Relaxed structures from a DFT study of Mg on Zn's site next to a vacancy of In in InGaZnO4 (P2/m)

They can include metastable forms and reference structures, such as a clean host or a free molecule. Learned potentials proposed many of the starting structures, and made any amorphous part.

A periodic cell (Ga24In23MgO96Zn23, charge -2, net moment 1 μB), relaxed in HSE06:
167
Lattice="-6.6269 -7.6318 8.5523 -6.6422 7.5823 -8.6074 -3.3892 -9.5682 -8.6349" pbc="T T T"
Mg -10.073 -2.015 -17.085
O -9.969 -1.954 -14.979
Ga -8.333 -2.922 -14.723
O -13.349 -5.812 -12.811
O -6.709 -5.784 -12.787
O -8.363 -2.912 -12.793
O -9.995 -0.081 -12.807
O -10.006 -5.783 -12.696
O -11.644 -2.92 -12.678
O -8.301 2.803 -12.702
In -11.674 -4.852 -11.696
In -8.351 -4.849 -11.692
In -10.003 -1.969 -11.664
In -6.691 -1.949 -11.65
In -8.332 0.929 -11.669
O -11.699 -6.777 -10.705
O -6.73 -3.873 -10.673
O -8.366 -1.002 -10.673
O -8.358 -6.722 -10.563
O -10 -3.884 -10.574
Zn -11.667 -6.756 -8.718
Zn -5.038 -6.715 -8.682
Zn -6.693 -3.862 -8.684
Zn -8.331 -0.992 -8.683
Ga -6.754 -9.593 -8.631
Ga -8.361 -6.743 -8.638
Ga -10.013 -3.891 -8.631
Ga -11.657 -1.021 -8.626
Ga -5.034 -0.998 -8.579
Ga -6.681 1.872 -8.609
O -13.397 -7.745 -8.47
O -8.405 -4.861 -8.41
O -11.602 -4.822 -8.353
O -10.042 -2.009 -8.447
O -9.957 -7.669 -8.317
O -6.751 -7.687 -8.335
O -4.994 -4.781 -8.308
O -6.639 -1.929 -8.326
O -8.285 0.952 -8.306
O -6.695 3.745 -8.315
O -13.375 -9.618 -6.475
O -15.014 -6.779 -6.5
O -10.046 -3.894 -6.472
O -3.392 -3.882 -6.494
O -11.66 -1.026 -6.522
O -5.06 -1.005 -6.492
O -6.749 -9.6 -6.424
O -11.606 -6.696 -6.375
O -8.408 -6.736 -6.43
O -13.248 -3.857 -6.437
O -8.255 -0.96 -6.364
O -6.703 1.827 -6.427
O -8.354 4.692 -6.394
O -9.971 -9.541 -6.325
O -4.953 -6.663 -6.328
O -6.611 -3.81 -6.347
O -9.907 1.878 -6.302
O -4.912 4.773 -6.28
Ga -8.354 -10.523 -6.152
Zn -11.674 -10.541 -6.081
Zn -13.316 -7.686 -6.086
Ga -9.994 -7.665 -6.141
Zn -6.688 -7.654 -6.081
Ga -3.348 -7.632 -6.125
Ga -11.644 -4.813 -6.143
Zn -8.332 -4.802 -6.064
Ga -4.993 -4.777 -6.12
Zn -9.971 -1.957 -6.09
Ga -6.639 -1.93 -6.116
Ga -8.297 0.917 -6.129
Zn -6.64 3.77 -6.058
Zn -5.068 -10.536 -6.047
Zn -3.323 -1.92 -6.013
Zn -4.99 0.92 -6.046
O -13.084 -2.047 -4.297
O -8.353 -10.52 -4.201
O -10.008 -7.664 -4.199
O -11.646 -4.824 -4.218
O -5.028 -4.81 -4.199
O -6.681 -1.941 -4.197
O -8.311 0.905 -4.188
O -9.995 -13.338 -4.12
O -11.652 -10.525 -4.094
O -13.289 -7.67 -4.106
O -6.656 -7.647 -4.084
O -8.302 -4.789 -4.081
O -9.906 -1.956 -4.111
O -3.537 -2.038 -4.145
O -11.618 0.899 -4.093
O -4.971 0.95 -4.082
In -11.625 -1.051 -3.185
In -11.683 -12.454 -3.104
In -8.355 -12.431 -3.094
In -10.005 -9.573 -3.084
In -6.683 -9.562 -3.079
In -11.657 -6.701 -3.082
In -8.327 -6.704 -3.077
In -5.01 -6.684 -3.088
In -9.985 -3.861 -3.089
In -13.351 -3.779 -3.104
In -6.643 -3.831 -3.08
In -3.307 -3.76 -3.052
In -8.293 -0.999 -3.075
In -9.963 1.847 -3.08
In -6.615 1.859 -3.061
In -4.911 -0.982 -3.042
In -3.273 1.792 -3.04
O -11.683 -14.359 -2.099
O -6.703 -11.491 -2.094
O -8.354 -8.625 -2.086
O -9.999 -5.768 -2.082
O -3.378 -5.747 -2.092
O -11.637 -2.913 -2.082
O -6.672 -0.054 -2.07
O -8.376 -14.366 -2.008
O -10.008 -11.483 -1.981
O -11.653 -8.62 -1.981
O -5.008 -8.597 -1.967
O -13.291 -5.76 -1.988
O -6.664 -5.743 -1.96
O -8.317 -2.898 -1.955
O -5.047 -2.913 -2.014
O -9.985 -0.062 -1.977
O -1.693 -3.118 -1.839
O -3.553 0.095 -1.826
Ga -8.372 -14.355 -0.064
Zn -6.673 -11.476 -0.095
Zn -8.323 -8.61 -0.081
Zn -9.976 -5.753 -0.085
Zn -3.341 -5.713 -0.121
Zn -11.623 -2.9 -0.112
Zn -5.004 -2.883 -0.06
Zn -6.629 -0.033 -0.099
Ga -10.014 -11.49 -0.031
Ga -6.669 -5.751 -0.016
Ga -8.328 -2.895 -0.02
Ga -1.705 -2.894 -0.009
Ga -9.976 -0.057 -0.036
O -8.398 -12.481 0.12
O -10.044 -9.604 0.138
O -11.703 -6.74 0.14
O -6.608 -9.534 0.248
O -5.045 -6.716 0.158
O -6.727 -3.867 0.206
O -8.361 -1.011 0.186
O -1.746 -1.006 0.227
O -9.96 -15.277 0.267
O -8.265 -6.67 0.26
O -9.922 -3.808 0.286
O -11.567 -0.966 0.303
O -3.313 -3.808 0.391
O -4.962 -0.96 0.4
O -6.667 -5.764 2.104
O -8.23 -8.564 2.203
O -9.909 -5.717 2.19
O -8.349 -2.904 2.157
O -4.927 -2.842 2.321
Zn -8.32 -12.416 2.499
Ga -6.624 -9.541 2.464
Ga -8.277 -6.684 2.477
Zn -4.978 -6.684 2.514
Ga -9.935 -3.846 2.469
Zn -6.644 -3.832 2.528
Ga -3.313 -3.817 2.476
O -8.265 -6.488 4.326
In -6.673 -5.716 5.431
O -6.47 -7.551 6.692

A periodic cell (Ga24In23MgO96Zn23, net moment 1 μB), relaxed in HSE06:
167
Lattice="-6.6269 -7.6318 8.5523 -6.6422 7.5823 -8.6074 -3.3892 -9.5682 -8.6349" pbc="T T T"
O -9.947 -1.951 -15.033
O -9.976 -0.077 -12.876
O -13.299 -5.784 -12.777
O -6.716 -5.751 -12.846
O -8.342 -2.928 -12.837
O -9.985 -5.758 -12.7
O -11.621 -2.921 -12.742
O -8.315 2.794 -12.696
In -9.974 -1.969 -11.763
In -11.618 -4.8 -11.678
In -8.338 -4.837 -11.682
In -6.686 -1.964 -11.679
In -8.339 0.881 -11.727
O -6.758 -3.83 -10.654
O -8.376 -1.012 -10.692
O -11.584 -6.699 -10.64
O -8.359 -6.724 -10.561
O -5.264 -6.611 -10.625
O -9.978 -3.827 -10.562
O -6.709 1.815 -10.538
Ga -13.356 -9.615 -8.651
Zn -11.626 -6.734 -8.655
Zn -5.007 -6.72 -8.75
Zn -13.284 -3.849 -8.674
Zn -6.698 -3.849 -8.674
Zn -8.355 -0.985 -8.706
Ga -14.96 -6.731 -8.64
Ga -8.349 -6.739 -8.636
Ga -10.006 -3.855 -8.618
Ga -5.041 -1 -8.592
Ga -6.72 1.837 -8.589
O -13.338 -7.755 -8.427
O -6.754 -7.73 -8.362
O -8.412 -4.849 -8.403
O -10.087 -1.954 -8.393
O -6.748 3.712 -8.377
O -9.932 -7.687 -8.302
O -11.585 -4.79 -8.306
O -4.981 -4.757 -8.282
O -6.661 -1.896 -8.284
O -8.345 0.945 -8.264
O -13.355 -9.65 -6.492
O -14.981 -6.756 -6.52
O -6.761 -9.631 -6.434
O -11.573 -6.692 -6.372
O -8.394 -6.733 -6.447
O -13.219 -3.821 -6.386
O -10.034 -3.847 -6.441
O -3.397 -3.842 -6.442
O -5.042 -1.01 -6.449
O -6.741 1.82 -6.413
O -8.376 4.666 -6.434
O -4.938 4.762 -6.36
O -9.962 -9.575 -6.349
O -4.95 -6.662 -6.339
O -6.623 -3.797 -6.346
O -8.287 -0.947 -6.289
Ga -14.969 -10.556 -6.224
Ga -8.354 -10.552 -6.152
Ga -9.97 -7.684 -6.16
Ga -3.331 -7.635 -6.221
Ga -11.619 -4.805 -6.153
Ga -5.001 -4.775 -6.186
O -9.996 1.869 -6.191
Zn -11.666 -10.556 -6.056
Zn -5.029 -10.532 -6.123
Zn -13.29 -7.7 -6.122
Zn -6.677 -7.666 -6.143
Zn -8.334 -4.8 -6.085
Ga -6.658 -1.915 -6.143
O -11.698 -0.95 -6.143
Ga -8.345 0.925 -6.09
Zn -10.008 -1.923 -6.025
Zn -3.331 -1.913 -6.01
Zn -5.002 0.93 -6.029
Zn -6.656 3.765 -6.045
O -8.352 -10.578 -4.2
O -9.998 -7.709 -4.214
O -11.652 -4.845 -4.217
O -5.017 -4.772 -4.238
O -13.324 -2.043 -4.191
O -6.669 -1.919 -4.203
O -9.86 -13.475 -4.12
O -11.619 -10.597 -4.078
O -13.274 -7.697 -4.135
O -6.67 -7.647 -4.142
O -8.312 -4.803 -4.094
O -8.367 0.956 -4.138
O -4.986 0.953 -4.056
O -10.001 -1.93 -4.017
O -3.318 -1.928 -4.046
In -6.671 -9.56 -3.176
In -5.007 -6.684 -3.22
In -9.991 -9.602 -3.075
In -11.651 -6.743 -3.098
In -8.334 -6.734 -3.106
In -13.331 -3.91 -3.078
In -9.979 -3.9 -3.088
In -6.663 -3.834 -3.126
In -3.342 -3.823 -3.095
In -8.321 -0.975 -3.083
In -4.974 -0.965 -3.071
In -3.252 1.876 -3.072
In -11.711 -12.477 -3.038
In -8.254 -12.409 -2.968
In -11.681 -1.148 -2.962
In -6.598 1.888 -3.045
In -9.867 1.97 -2.906
O -6.614 -11.398 -2.06
O -8.32 -8.655 -2.102
O -4.987 -8.574 -2.077
O -10.001 -5.812 -2.094
O -3.392 -5.769 -2.137
O -5.034 -2.907 -2.088
O -6.676 -0.048 -2.072
O -9.986 -11.533 -1.995
O -11.658 -8.645 -1.992
O -6.645 -5.76 -2.015
O -11.651 -3.057 -2.045
O -8.309 -2.899 -1.992
O -10.041 0.019 -2.031
O -8.089 -14.191 -1.889
O -1.716 -2.915 -1.913
O -3.353 -0.033 -1.897
Ga -5.002 -8.603 -0.215
Zn -3.348 -5.723 -0.193
Zn -8.301 -8.638 -0.096
Zn -10.002 -5.764 -0.096
Ga -6.717 -5.774 -0.109
Zn -11.643 -2.929 -0.063
Ga -8.333 -2.891 -0.071
Zn -4.979 -2.892 -0.128
Zn -6.631 -0.039 -0.089
Ga -10.004 -11.476 -0.024
Ga -1.717 -2.891 0.013
Ga -3.347 -0.042 0.017
O -10.053 -9.6 0.102
O -11.736 -6.753 0.145
O -8.366 -1.018 0.111
O -9.924 -15.245 0.25
O -8.376 -12.404 0.185
O -8.284 -6.691 0.223
O -5.068 -6.746 0.162
O -6.717 -3.888 0.158
O -11.546 -0.972 0.249
O -1.727 -1.005 0.234
O -6.523 -9.479 0.308
O -9.903 -3.814 0.264
O -3.315 -3.843 0.337
O -4.945 -0.982 0.337
O -8.238 -8.614 2.147
O -6.744 -5.781 2.111
O -9.934 -5.703 2.149
O -8.327 -2.905 2.136
Zn -5.036 -6.654 2.257
Zn -6.642 -3.842 2.324
O -4.938 -2.872 2.304
Ga -9.94 -3.833 2.423
Zn -8.307 -12.391 2.48
Ga -6.622 -9.527 2.493
Ga -8.343 -6.725 2.46
Ga -3.324 -3.822 2.527
O -8.595 -6.887 4.275
O -6.233 -5.207 4.659
In -8.271 -8.545 5.523
O -6.601 -7.833 6.545
Mg -6.621 -7.621 8.475

A periodic cell (Ga24In23MgO96Zn23, charge -1, net moment 2 μB), relaxed in HSE06:
167
Lattice="-6.6269 -7.6318 8.5523 -6.6422 7.5823 -8.6074 -3.3892 -9.5682 -8.6349" pbc="T T T"
O -9.96 -1.945 -15.014
O -13.335 -5.777 -12.814
O -6.732 -5.754 -12.836
O -8.364 -2.921 -12.824
O -9.99 -0.075 -12.842
O -10 -5.768 -12.706
O -11.631 -2.92 -12.712
O -8.301 2.816 -12.686
In -11.653 -4.839 -11.692
In -8.357 -4.84 -11.689
In -9.992 -1.971 -11.709
In -6.695 -1.956 -11.697
In -8.332 0.899 -11.711
O -11.68 -6.76 -10.703
O -6.776 -3.82 -10.659
O -8.367 -1.003 -10.689
O -8.391 -6.732 -10.563
O -5.315 -6.588 -10.596
O -9.997 -3.864 -10.568
Zn -11.658 -6.758 -8.727
Ga -14.971 -6.744 -8.655
Zn -5.013 -6.725 -8.732
Zn -13.29 -3.884 -8.682
Zn -6.694 -3.859 -8.682
Zn -8.337 -0.994 -8.702
Ga -13.333 -9.622 -8.626
Ga -8.359 -6.748 -8.641
Ga -10.007 -3.882 -8.627
Ga -5.035 -0.997 -8.606
Ga -6.697 1.855 -8.601
O -13.356 -7.753 -8.379
O -6.767 -7.734 -8.355
O -8.403 -4.863 -8.406
O -10.053 -1.991 -8.427
O -6.725 3.737 -8.398
O -9.954 -7.679 -8.305
O -11.587 -4.824 -8.323
O -4.98 -4.758 -8.273
O -6.637 -1.912 -8.292
O -8.313 0.945 -8.288
O -13.351 -9.65 -6.455
O -15.004 -6.757 -6.489
O -10.034 -3.872 -6.461
O -5.036 -1.003 -6.451
O -6.758 -9.628 -6.418
O -8.397 -6.74 -6.439
O -13.222 -3.845 -6.398
O -3.4 -3.841 -6.432
O -11.677 -1.011 -6.409
O -6.714 1.834 -6.449
O -8.36 4.676 -6.435
O -9.95 -9.567 -6.329
O -11.577 -6.697 -6.35
O -4.959 -6.665 -6.337
O -6.619 -3.805 -6.338
O -8.264 -0.957 -6.34
O -9.958 1.876 -6.256
O -4.936 4.766 -6.341
Ga -14.974 -10.552 -6.217
Ga -9.979 -7.679 -6.156
Ga -3.341 -7.636 -6.19
Ga -11.618 -4.82 -6.159
Ga -4.999 -4.78 -6.17
Zn -11.657 -10.569 -6.071
Ga -8.348 -10.547 -6.135
Zn -5.031 -10.529 -6.093
Zn -13.3 -7.693 -6.125
Zn -6.682 -7.67 -6.116
Zn -8.332 -4.807 -6.082
Ga -6.643 -1.921 -6.148
Ga -8.313 0.919 -6.12
Zn -6.644 3.773 -6.053
Zn -9.978 -1.943 -6.049
Zn -3.331 -1.911 -6.008
Zn -4.993 0.934 -6.026
O -13.297 -1.993 -4.253
O -8.35 -10.575 -4.186
O -9.997 -7.696 -4.207
O -11.645 -4.826 -4.221
O -5.008 -4.784 -4.222
O -6.65 -1.926 -4.209
O -8.31 0.923 -4.187
O -9.947 -13.41 -4.124
O -11.626 -10.588 -4.082
O -13.278 -7.678 -4.13
O -6.66 -7.648 -4.114
O -8.307 -4.796 -4.092
O -9.955 -1.932 -4.068
O -4.99 0.955 -4.057
O -3.311 -1.926 -4.044
In -5.002 -6.693 -3.158
In -9.995 -9.598 -3.083
In -6.665 -9.555 -3.121
In -11.648 -6.724 -3.1
In -8.334 -6.721 -3.103
In -13.303 -3.854 -3.098
In -9.98 -3.862 -3.091
In -6.654 -3.836 -3.121
In -3.333 -3.82 -3.083
In -11.647 -0.985 -3.059
In -8.304 -0.979 -3.086
In -4.967 -0.963 -3.069
In -6.633 1.876 -3.054
In -3.268 1.879 -3.064
In -11.729 -12.465 -3.03
In -8.266 -12.418 -2.971
In -9.991 1.869 -3.045
O -6.626 -11.42 -2.06
O -8.338 -8.64 -2.099
O -9.999 -5.783 -2.095
O -3.378 -5.755 -2.11
O -11.639 -2.95 -2.099
O -5.028 -2.905 -2.08
O -6.66 -0.058 -2.063
O -9.991 -11.523 -1.988
O -11.658 -8.637 -2.002
O -4.992 -8.575 -1.999
O -13.315 -5.778 -1.996
O -6.646 -5.754 -2
O -8.289 -2.898 -1.979
O -8.103 -14.201 -1.9
O -1.702 -2.897 -1.926
O -9.934 -0.038 -1.939
O -3.352 -0.03 -1.897
Zn -8.315 -8.627 -0.098
Ga -5.002 -8.608 -0.081
Ga -6.687 -5.78 -0.088
Zn -9.991 -5.749 -0.097
Zn -3.345 -5.725 -0.147
Zn -11.633 -2.886 -0.122
Ga -8.322 -2.897 -0.057
Zn -4.977 -2.884 -0.116
Zn -6.626 -0.037 -0.086
Ga -10.006 -11.478 -0.023
Ga -1.699 -2.874 0
Ga -3.345 -0.04 0.018
O -10.055 -9.602 0.105
O -11.717 -6.752 0.126
O -8.389 -12.421 0.192
O -8.27 -6.676 0.241
O -5.059 -6.724 0.19
O -6.708 -3.897 0.18
O -8.333 -1.032 0.198
O -1.73 -0.996 0.245
O -9.931 -15.248 0.259
O -6.572 -9.518 0.271
O -9.913 -3.795 0.253
O -3.297 -3.82 0.327
O -11.542 -0.957 0.301
O -4.94 -0.972 0.342
O -8.246 -8.607 2.137
O -9.93 -5.696 2.144
O -6.716 -5.803 2.162
O -8.326 -2.931 2.153
Zn -6.631 -3.857 2.341
O -4.937 -2.863 2.286
Ga -6.631 -9.545 2.441
Zn -5.008 -6.677 2.413
Ga -9.949 -3.829 2.432
Zn -8.314 -12.4 2.489
Ga -8.337 -6.72 2.461
Ga -3.314 -3.812 2.5
O -8.606 -6.877 4.276
O -6.359 -5.144 4.734
In -8.258 -8.534 5.517
O -6.617 -7.867 6.582
Mg -6.62 -7.624 8.496

A periodic cell (Ga24In23MgO96Zn23, net moment 1 μB), relaxed in HSE06:
167
Lattice="-6.6269 -7.6318 8.5523 -6.6422 7.5823 -8.6074 -3.3892 -9.5682 -8.6349" pbc="T T T"
O -9.988 -1.956 -14.986
Ga -8.349 -2.92 -14.731
O -13.353 -5.806 -12.822
O -6.718 -5.78 -12.794
O -8.37 -2.912 -12.798
O -10.003 -0.09 -12.804
O -10.021 -5.764 -12.685
O -11.651 -2.918 -12.674
O -8.325 2.798 -12.684
In -11.69 -4.835 -11.68
In -8.359 -4.837 -11.688
In -10.004 -1.975 -11.653
In -6.694 -1.955 -11.675
In -8.328 0.89 -11.702
O -11.732 -6.755 -10.693
O -6.724 -3.867 -10.676
O -8.348 -1.011 -10.663
O -8.363 -6.752 -10.602
O -10.003 -3.883 -10.566
Zn -11.684 -6.745 -8.707
Ga -8.359 -6.745 -8.652
Zn -5.037 -6.706 -8.68
Zn -6.687 -3.863 -8.69
Zn -8.314 -0.996 -8.677
Zn -9.966 1.83 -8.664
Ga -6.675 1.87 -8.703
Ga -10.005 -3.889 -8.623
Ga -11.648 -1.029 -8.613
Ga -5.033 -1.003 -8.628
Mg -3.442 -9.591 -8.484
O -13.412 -7.741 -8.461
O -6.75 -7.705 -8.402
O -8.391 -4.866 -8.436
O -10.023 -2.002 -8.436
O -9.963 -7.653 -8.331
O -11.605 -4.809 -8.339
O -4.987 -4.77 -8.287
O -6.611 -1.925 -8.284
O -6.702 3.701 -8.302
O -8.223 0.951 -8.247
O -13.383 -9.628 -6.489
O -6.752 -9.598 -6.455
O -15.027 -6.775 -6.487
O -8.39 -6.743 -6.458
O -10.029 -3.901 -6.481
O -11.648 -1.031 -6.511
O -9.965 -9.545 -6.362
O -11.602 -6.699 -6.377
O -13.255 -3.858 -6.424
O -3.398 -3.859 -6.446
O -5.032 -1.014 -6.408
O -8.356 4.706 -6.433
O -4.966 -6.657 -6.315
O -6.606 -3.813 -6.308
O -8.238 -0.97 -6.327
O -6.68 1.827 -6.259
O -9.894 1.875 -6.315
O -4.923 4.772 -6.289
Ga -8.349 -10.518 -6.159
Ga -9.986 -7.663 -6.171
Ga -11.639 -4.812 -6.169
Zn -11.678 -10.539 -6.094
Zn -13.321 -7.69 -6.119
Zn -6.686 -7.663 -6.075
Ga -3.359 -7.635 -6.128
Zn -8.327 -4.816 -6.062
Ga -4.991 -4.78 -6.107
Zn -9.964 -1.967 -6.083
Ga -6.632 -1.938 -6.103
Ga -8.295 0.903 -6.091
Zn -4.989 0.922 -6.132
Zn -5.077 -10.526 -6.035
Zn -6.647 3.795 -6.045
O -13.109 -2.034 -4.291
O -8.351 -10.516 -4.214
O -9.993 -7.669 -4.226
O -11.644 -4.817 -4.236
O -4.981 -4.783 -4.162
O -3.474 -2.021 -4.173
O -6.629 -1.933 -4.158
O -8.336 0.898 -4.156
O -9.995 -13.328 -4.126
O -11.648 -10.516 -4.109
O -13.287 -7.685 -4.132
O -6.654 -7.647 -4.08
O -8.302 -4.795 -4.075
O -9.911 -1.962 -4.102
O -11.624 0.903 -4.093
O -4.987 0.927 -4.131
In -11.646 -6.706 -3.157
In -11.638 -1.051 -3.178
In -11.678 -12.438 -3.115
In -8.357 -12.425 -3.099
In -9.999 -9.569 -3.112
In -6.685 -9.563 -3.075
In -8.328 -6.709 -3.083
In -5.01 -6.71 -3.07
In -9.992 -3.865 -3.089
In -6.654 -3.854 -3.062
In -13.344 -3.782 -3.132
In -8.324 -0.998 -3.052
In -9.989 1.855 -3.062
In -6.675 1.899 -3.059
In -5.014 -0.99 -2.966
In -3.252 1.845 -3.047
In -3.299 -3.877 -2.948
O -11.677 -14.339 -2.102
O -6.72 -11.484 -2.084
O -8.363 -8.623 -2.089
O -10.017 -5.784 -2.087
O -11.648 -2.927 -2.078
O -6.694 -0.01 -2.065
O -8.39 -14.351 -2.002
O -10.012 -11.463 -1.984
O -11.649 -8.603 -1.988
O -5.011 -8.611 -1.954
O -13.275 -5.781 -2.027
O -6.658 -5.751 -1.953
O -3.356 -5.824 -2.04
O -8.31 -2.901 -1.954
O -5.003 -2.913 -2.037
O -10.006 -0.062 -1.967
O -3.554 0.076 -1.927
O -1.691 -3.109 -1.85
Ga -8.384 -14.349 -0.057
Ga -10.015 -11.494 -0.054
Zn -6.681 -11.472 -0.088
Zn -8.298 -8.596 -0.107
Zn -9.966 -5.75 -0.113
Zn -11.629 -2.906 -0.109
Zn -6.652 -0.02 -0.067
Ga -6.662 -5.751 -0.004
Ga -8.329 -2.898 -0.012
Zn -4.999 -2.89 -0.038
Ga -1.711 -2.897 -0.002
Ga -9.994 -0.059 -0.027
Ga -3.37 -0.024 -0.035
O -8.412 -12.471 0.141
O -10.043 -9.593 0.167
O -11.717 -6.744 0.232
O -5.047 -6.725 0.175
O -6.72 -3.864 0.184
O -8.37 -1.014 0.173
O -1.764 -1.001 0.165
O -9.972 -15.27 0.276
O -6.61 -9.53 0.268
O -8.272 -6.663 0.28
O -9.925 -3.822 0.293
O -11.586 -0.975 0.304
O -4.959 -0.952 0.333
O -3.312 -3.825 0.368
O -6.665 -5.753 2.106
O -8.351 -2.907 2.144
O -8.22 -8.555 2.224
O -9.929 -5.726 2.214
O -4.922 -2.831 2.285
Zn -9.909 -9.542 2.37
Zn -8.322 -12.419 2.505
Ga -6.61 -9.544 2.462
Ga -8.268 -6.675 2.477
Zn -4.976 -6.688 2.52
Ga -9.944 -3.835 2.461
Zn -6.639 -3.821 2.53
Ga -3.31 -3.815 2.476
O -8.276 -6.487 4.328
In -6.67 -5.708 5.428
O -6.477 -7.538 6.687

A periodic cell (Ga24In23MgO96Zn23, charge -1, net moment 2 μB), relaxed in HSE06:
167
Lattice="-6.6269 -7.6318 8.5523 -6.6422 7.5823 -8.6074 -3.3892 -9.5682 -8.6349" pbc="T T T"
Mg -10.076 -2.01 -17.082
O -9.975 -1.953 -14.976
Ga -8.341 -2.926 -14.727
O -13.355 -5.815 -12.816
O -6.716 -5.788 -12.793
O -8.367 -2.921 -12.796
O -9.996 -0.086 -12.798
O -10.011 -5.779 -12.695
O -11.647 -2.925 -12.68
O -8.325 2.799 -12.677
In -11.681 -4.85 -11.692
In -8.354 -4.85 -11.69
In -10.004 -1.98 -11.661
In -6.691 -1.961 -11.669
In -8.323 0.9 -11.664
O -11.714 -6.769 -10.7
O -6.724 -3.877 -10.674
O -8.356 -1.024 -10.67
O -8.359 -6.73 -10.563
O -10.002 -3.89 -10.569
Zn -11.677 -6.751 -8.714
Zn -5.039 -6.712 -8.686
Zn -6.687 -3.864 -8.69
Zn -8.323 -1.008 -8.684
Ga -8.359 -6.74 -8.634
Ga -10.012 -3.895 -8.626
Ga -11.655 -1.031 -8.62
Ga -5.036 -0.997 -8.609
Ga -6.68 1.864 -8.606
O -13.406 -7.744 -8.466
O -6.748 -7.695 -8.354
O -8.395 -4.857 -8.407
O -10.036 -2.011 -8.437
O -9.961 -7.654 -8.311
O -11.606 -4.817 -8.345
O -4.985 -4.775 -8.287
O -6.622 -1.932 -8.3
O -8.272 0.928 -8.289
O -6.707 3.738 -8.336
O -13.383 -9.62 -6.474
O -15.02 -6.774 -6.489
O -10.045 -3.9 -6.47
O -3.392 -3.861 -6.451
O -11.656 -1.032 -6.513
O -6.751 -9.603 -6.437
O -11.61 -6.698 -6.373
O -8.4 -6.738 -6.435
O -13.255 -3.862 -6.425
O -5.038 -1.015 -6.449
O -6.697 1.828 -6.422
O -8.359 4.688 -6.407
O -9.971 -9.544 -6.344
O -4.956 -6.655 -6.304
O -6.603 -3.811 -6.312
O -8.241 -0.971 -6.335
O -9.906 1.874 -6.319
O -4.918 4.767 -6.29
Ga -8.353 -10.525 -6.16
Ga -9.994 -7.661 -6.153
Zn -11.682 -10.547 -6.095
Zn -13.319 -7.689 -6.093
Zn -6.686 -7.659 -6.082
Ga -3.352 -7.633 -6.119
Ga -11.646 -4.816 -6.146
Zn -8.331 -4.806 -6.066
Ga -4.988 -4.776 -6.113
Zn -9.966 -1.964 -6.089
Ga -6.629 -1.932 -6.109
Ga -8.29 0.911 -6.125
Zn -6.645 3.772 -6.057
Zn -5.069 -10.539 -6.049
Zn -4.991 0.921 -6.032
O -13.107 -2.047 -4.289
O -8.353 -10.526 -4.212
O -10.006 -7.666 -4.211
O -11.65 -4.825 -4.217
O -4.981 -4.773 -4.17
O -3.482 -2.008 -4.186
O -6.623 -1.925 -4.168
O -8.316 0.906 -4.185
O -9.995 -13.341 -4.123
O -11.651 -10.532 -4.11
O -13.286 -7.677 -4.109
O -6.653 -7.647 -4.084
O -8.296 -4.786 -4.079
O -9.907 -1.96 -4.108
O -11.624 0.899 -4.093
O -4.985 0.929 -4.061
In -11.635 -1.054 -3.185
In -11.686 -12.457 -3.118
In -8.357 -12.435 -3.097
In -10.004 -9.575 -3.113
In -6.684 -9.569 -3.086
In -11.656 -6.704 -3.092
In -8.328 -6.706 -3.087
In -5.011 -6.705 -3.081
In -9.987 -3.864 -3.087
In -13.346 -3.789 -3.103
In -6.648 -3.835 -3.07
In -8.312 -0.993 -3.073
In -9.975 1.848 -3.073
In -6.635 1.878 -3.058
In -3.305 -3.858 -2.961
In -4.994 -0.933 -2.951
In -3.278 1.8 -3.042
O -11.688 -14.356 -2.102
O -6.713 -11.492 -2.091
O -8.358 -8.629 -2.1
O -9.999 -5.775 -2.086
O -11.64 -2.917 -2.083
O -8.385 -14.362 -2.003
O -10.013 -11.476 -1.988
O -11.648 -8.631 -1.99
O -5.013 -8.612 -1.961
O -13.294 -5.767 -1.987
O -3.373 -5.805 -2.05
O -6.653 -5.742 -1.965
O -8.307 -2.893 -1.96
O -5.003 -2.889 -2.045
O -9.997 -0.062 -1.976
O -6.719 -0.026 -2.034
O -1.707 -3.072 -1.866
O -3.518 0.061 -1.854
Ga -8.38 -14.354 -0.059
Ga -10.013 -11.497 -0.058
Zn -6.678 -11.478 -0.093
Zn -8.3 -8.599 -0.116
Zn -9.977 -5.758 -0.09
Zn -3.339 -5.745 -0.067
Zn -11.627 -2.903 -0.111
Zn -4.998 -2.884 -0.05
Zn -6.652 -0.022 -0.053
Ga -6.667 -5.751 -0.015
Ga -8.33 -2.899 -0.019
Ga -1.707 -2.892 -0.014
Ga -9.987 -0.057 -0.034
Ga -3.358 -0.029 -0.004
O -8.409 -12.477 0.133
O -11.703 -6.754 0.147
O -10.037 -9.602 0.157
O -5.055 -6.728 0.167
O -6.717 -3.863 0.177
O -8.376 -1.017 0.193
O -1.745 -1.008 0.221
O -9.969 -15.271 0.278
O -6.612 -9.537 0.262
O -8.264 -6.672 0.26
O -9.924 -3.815 0.278
O -11.576 -0.969 0.305
O -3.311 -3.816 0.363
O -4.962 -0.957 0.369
O -6.669 -5.756 2.101
O -8.348 -2.915 2.146
O -8.221 -8.556 2.222
O -9.915 -5.722 2.193
O -4.924 -2.842 2.297
Zn -9.92 -9.536 2.359
Zn -8.321 -12.42 2.515
Ga -6.616 -9.547 2.466
Ga -8.276 -6.672 2.478
Zn -4.982 -6.688 2.518
Ga -9.941 -3.848 2.461
Zn -6.641 -3.828 2.531
Ga -3.312 -3.82 2.477
O -8.274 -6.502 4.33
In -6.678 -5.719 5.432
O -6.473 -7.548 6.694
